{"compound": "non-crystalline InGaZnO4 formed by cooling at 270 kelvin per picosecond", "system": "O atom (of a hydroxyl; neighbours Ga at 1.92 Å (which has 5 O), Zn at 2.01 Å (4 O), In at 2.50 Å (5 O); H at 0.971 Å; 0.97 Å from the defect) at interstitial H (charge -1; as a hydroxyl; nearest metals Zn at 2.4 Å, Ga at 2.4 Å, Ga at 2.5 Å, In at 2.7 Å and Zn at 2.7 Å)", "method": "HSE06 on r²SCAN geometries", "remark": "such values missed their lab check; a learned potential made the glass; the structure isn't a minimum in HSE06; it may ionize in a larger cell; metals trap two of the electrons, and in HSE06 such forms are almost never as stable as charge +1", "¹⁷O NMR quadrupolar coupling parameter C_Q [MHz]": 6.93, "quadrupole asymmetry parameter η": 0.71}